With HSE06, we obtain for phosphorus incorporated on the germanium sublattice (PGe) (site 4 of 4) in Sn5Ge7 (#3) (1 in 14) (remark: doubtful: it includes the strain energy of another functional's geometry) an energy of substitution of 0.49 eV.